DFT (r2SCAN) predicts that Au8In2Ge (Immm, orthorhombic) has a mean Bader charge (Au) of -0.28 e, a mean Bader charge (In) of 0.91 e and a mean Bader charge (Ge) of 0.43 e. DFT (r2SCAN) gives SnGe2O4 (P42/mbc) a mean Bader charge (Sn) of 2.56 e, a mean Bader charge (Ge) of 1.34 e and a mean Bader charge (O) of -1.31 e. DFT (r2SCAN) predicts that Mg5Ag4Sn (P4/mmm, tetragonal) has a mean Bader charge (Mg) of 1.54 e, a mean Bader charge (Ag) of -1.61 e and a mean Bader charge (Sn) of -1.28 e. DFT (r2SCAN) gives Sc2Mg8Ag (P4/mmm, tetragonal) a mean Bader charge (Sc) of 0.96 e, a mean Bader charge (Mg) of 0.23 e and a mean Bader charge (Ag) of -3.80 e. r²SCAN+rVV10 predicts that C11H16N2O3 (P-1, triclinic) has a mean Bader charge (C) of 0.36 e, a mean Bader charge (H) of 0.08 e, a mean Bader charge (O) of -1.20 e and a mean Bader charge (N) of -0.85 e. DFT (r2SCAN) gives IrSbS (Pca21, orthorhombic) a mean Bader charge (Ir) of -0.23 e, a mean Bader charge (Sb) of 0.82 e and a mean Bader charge (S) of -0.59 e. r²SCAN+rVV10 gives C4H8ClN3O (P21/c, monoclinic) a mean Bader charge (C) of 1.00 e, a mean Bader charge (H) of 0.25 e, a mean Bader charge (O) of -1.23 e, a mean Bader charge (N) of -1.32 e and a mean Bader charge (Cl) of -0.76 e. DFT (r2SCAN) gives Nb4Mo3Cr (P4/mmm, tetragonal) a mean Bader charge (Nb) of 0.52 e, a mean Bader charge (Mo) of -0.59 e and a mean Bader charge (Cr) of -0.30 e. r²SCAN+rVV10 gives Rb2AgNbSe4 (Fddd, orthorhombic) a mean Bader charge (Rb) of 0.82 e, a mean Bader charge (Ag) of 0.21 e, a mean Bader charge (Nb) of 1.65 e and a mean Bader charge (Se) of -0.88 e. r²SCAN+rVV10 predicts that K2MgGeTe4 (I-42m, tetragonal) has a mean Bader charge (K) of 0.79 e, a mean Bader charge (Mg) of 1.60 e, a mean Bader charge (Ge) of 0.45 e and a mean Bader charge (Te) of -0.91 e. DFT (r2SCAN) predicts that Sc2MgInC (P4/mmm, tetragonal) has a mean Bader charge (Sc) of 1.56 e, a mean Bader charge (Mg) of 1.58 e, a mean Bader charge (In) of -2.14 e and a mean Bader charge (C) of -2.54 e. DFT (r2SCAN) predicts that FeNi9Sn2 (P4/mmm, tetragonal) has a mean Bader charge (Fe) of 0.53 e, a mean Bader charge (Ni) of -0.18 e and a mean Bader charge (Sn) of 0.56 e.